Crystal & Symmetry & Case & Functional & Result \\
\hline
tantalum(IV) selenide & - & isolated sheet, same cell size and shape as MoSe$_2$ & PBE & average distance from each atom to its closest neighbor 2.581 Å; vertical height h between the lowest and highest atoms 3.460 Å; mean Ta-site bond distance (CN = 6) 2.581 Å \\
VWSi4 & C2/m & +3% biaxial strain in the (001) plane, other dimensions held & PBE & average distance from each atom to its closest neighbor 2.616 Å; shortest V–X distance (X in the first shell) 2.605 Å; d$_{max}$ from V to its first coordination shell 2.697 Å \\
HfPtSi2 & Pmn21 & +3% biaxial strain in the (100) plane, other dimensions held & PBE & average distance from each atom to its closest neighbor 2.569 Å; shortest Si–X distance (X in the first shell) 2.494 Å; d$_{max}$ from Si to its first coordination shell 3.297 Å \\
eta-Hf$_3$N$_2$ & - & uniaxial ε_[0001] = +2%, ε$_⊥$ = 0 & PBE & average distance from each atom to its closest neighbor 2.285 Å; shortest N–X distance (X in the first shell) 2.270 Å; d$_{max}$ from N to its first coordination shell 2.307 Å \\
Ni$_2$MnHg & Fm$\bar{3}$m & same cell size and shape as Ni$_2$MnIn & PBEsol & average distance from each atom to its closest neighbor 2.580 Å; mean Hg-site bond distance (CN = 8) 2.580 Å \\
zirconium nickel stannide & P$\bar{6}$2m & same cell size and shape as ZrNiAl & PBE & average distance from each atom to its closest neighbor 2.607 Å; mean Sn-site bond distance (CN = 12) 2.859 Å \\
InGaSc2N4 & P-42m & on the lattice of InGaAl2N4 & PBE & average distance from each atom to its closest neighbor 1.944 Å; mean Sc-site bond distance (CN = 4) 2.001 Å \\
ordered W$_{0.25}$Mo$_{0.75}$ & P2/m & uniaxial ε_[001] = +2.4%, ε$_⊥$ = 0 & r2SCAN & average distance from each atom to its closest neighbor 2.737 Å; shortest W–X distance (X in the first shell) 2.737 Å; d$_{max}$ from W to its first coordination shell 2.784 Å \\
ReMoSe$_4$ & P$\bar{3}$m1 & same cell size and shape as SnMoSe$_4$ & rev-vdW-DF2 & average distance from each atom to its closest neighbor 2.569 Å; mean Re-site bond distance (CN = 6) 2.546 Å \\
InGa2N3 & Cmc21 & -1.5% uniaxial strain along [100], other dimensions held & PBEsol & average distance from each atom to its closest neighbor 1.967 Å; shortest Ga–X distance (X in the first shell) 1.924 Å; d$_{max}$ from Ga to its first coordination shell 1.968 Å \\
TlAsI4 & Cmmm & on the lattice of TlSbI4 & PBEsol & average distance from each atom to its closest neighbor 2.975 Å; mean As-site bond distance (CN = 6) 2.903 Å \\
Ir$_3$Ag & Cmmm & same cell size and shape as Pt$_3$Ag & PBEsol & average distance from each atom to its closest neighbor 2.748 Å; mean Ir-site bond distance (CN = 12) 2.785 Å \\